Simulation summary

Within HSE06, SrCa3Sn2O8 (Amm2) is found to have a calculated bandgap energy of 4.57 eV.